DFT results

DFT (r2SCAN) predicts that diffusion of the pair of substitutional P and a vacancy on Ni sites along the Σ5 (310)[001] symmetric tilt grain boundary in CsCl-type NiAl (remark: not checked against measurements; a path might leave an antisite behind; a lower path may exist) has an activation energy for migration along [13̄0] of 4.09 eV, a minimum migration barrier over directions, relative to the bulk value of -0.60 eV and a migration barrier in the easiest direction minus the bulk's, plus the segregation energy of -2.88 eV.
PBEsol on HSE06 geometries gives a Si dangling bond (backed by two Ge and one O) with added Br (charge 0; 0.6 Å into the amorphous SiO2 from the Si0.75Ge0.25/SiO2 interface at the channel's lower face; nearest its centre are Br at 1.1 Å, Si at 1.1 Å and O at 2.2 Å) in a stack of HfO₂/SiO₂ gate stack on Si₀.₇₅Ge₀.₂₅(001) biaxially strained to Si (remark: atoms' shifts narrowly missed their lab check; one small model of the interface; the alloy is an ordered stand-in) an initial-state Si 2p binding energy shift due to the defect, for a single atom 3.8 Å from the defect centre of 0.01 eV, an initial-state Si 2p binding energy shift due to the defect, for a single atom 3.9 Å from the defect centre of 0.02 eV, an initial-state O 1s binding energy shift due to the defect, for a single atom 3.9 Å from the defect centre of -0.07 eV, an initial-state O 1s binding energy shift due to the defect, for a single atom 4.0 Å from the defect centre of -0.01 eV, an initial-state Si 2p binding energy shift due to the defect, for a single atom 4.2 Å from the defect centre of -0.06 eV and an initial-state O 1s binding energy shift due to the defect, for a single atom 4.3 Å from the defect centre of -0.04 eV.